DFT results

Formula  Case  Theory  Remark  Effective number of nearest neighbors around Zr  Maximum displacement of zirconium atoms from their ideal sites [angstrom]  Average Al bond length [angstrom]  d_min of Al bonds [angstrom]  Effective number of nearest neighbors around Al  Maximum displacement of aluminum atoms from their ideal sites [angstrom]
perovskite-phase SrZrO3 with Al occupying 1 of the Zr sites and F occupying 1 of the O sites in 8 formula units  lowest arrangement found, stress-free, space group P1  r2SCAN+rVV10  not checked against measurements  5.9  0.16  1.948  1.874  5.8  0.10